{"formula": "O-covered Cu(110) at a coverage of 2.8 O atoms/nm², starting from the clean surface", "case": "0.72 nm² surface cell", "xc": "rev-vdW-DF2//r2SCAN+rVV10", "remark": "a rebuilt layer, which a real surface needn't reach; r2SCAN+rVV10 missed its lab check on level shifts", "surface work function [eV]": 4.75, "Φ(modified) − Φ(unmodified) [eV]": 0.02}
{"formula": "ZnLi₂Ge", "sg": "P6₃/mmc, No. 194", "case": "r²SCAN geometry", "xc": "r2SCAN + Boltzmann transport with a constant relaxation time", "remark": "this method missed its lab check on Hall coefficients for a constant mean free path; so anisotropic that a polycrystal's value can lie far from the mean", "low-field ordinary Hall constant at 295 K for a field applied along the a direction (positive if hole-like) [×10⁻¹⁰ m³/C]": -30.8, "ordinary Hall resistivity per unit field ρ_H/B at 295 K for weak B along c (negative for electron-like conduction) [×10⁻¹⁰ m³/C]": 15.3, "directional mean of the ordinary Hall coefficient for ω_cτ ≪ 1 at 295 K (R_H < 0 for electrons) [×10⁻¹⁰ m³/C]": -15.4}
{"formula": "an O vacancy with added 2 H near the interface of amorphous Al2O3 on amorphous InGa3Zn2O8", "case": "1.1 Å into the amorphous InGa3Zn2O8 from interface 1", "xc": "HISS", "remark": "one site in one model; one charge is only metastable; includes a wider rearrangement of the stack; the same calculation in HSE06 missed its lab check", "Fermi level above the amorphous InGa₃Zn₂O₈ VBM at which charge states +2 and +1 have equal formation energy [eV]": 6.58}
{"formula": "amorphous InGaZnO4 of low density (4.75 g/cm³)", "case": "Ga atom (bonded to 4 O at 1.81 to 1.99 Å), defect-free, quenched sample 2", "xc": "r2SCAN with semicore states", "remark": "such values missed their lab check; a learned potential made the glass", "⁷¹Ga NMR quadrupolar coupling parameter C_Q [MHz]": 29.1}
{"formula": "Sn segregated to the Σ3 (112)[11̄0] coherent twin STGB in body-centred cubic Mo", "case": "1.37 solute atoms/nm²", "xc": "DFT (r2SCAN)", "remark": "this method missed its lab check", "ΔE_seg of the lowest-energy segregation site vs. the most stable bulk Mo site (negative = favourable) [eV]": -0.26}
{"formula": "HfO₂:La (6.25 cat%) in the monoclinic P21/c phase with compensating V_O on 1.56% of sites", "case": "on a (001) polar-phase template at -1% epitaxial strain, in its own energetically favored orientation, one Hf₃₀La₂O₆₃ quasirandom configuration", "xc": "r2SCAN+rVV10", "effective coordination number (ECN) of La": 6.0, "average bond length l_av of La [Å]": 2.349, "effective coordination number (ECN) of Hf": 6.6, "average bond length l_av of Hf [Å]": 2.117, "effective coordination number (ECN) of O": 3.3, "average bond length l_av of O [Å]": 2.122}
{"formula": "Si(111):F with one F per top Si", "case": "etch step (*Si)3SiF + F2(g) → (*Si)2SiF2 + *SiF (F2 breaking the Si-Si back bond), 1.15 nm² surface cell", "xc": "ωB97M-V//r2SCAN+rVV10", "remark": "not checked against measurements", "ΔE_rxn (separated reactants → product) [eV]": -6.97}
{"formula": "gaseous TeHMe", "case": "name: hydrido(methyl)tellurium", "xc": "CCSD(T)//ωB97X-D3(BJ)", "remark": "not checked against measurements", "ionization energy without geometry relaxation [eV]": 8.38, "adiabatic IP [eV]": 8.36}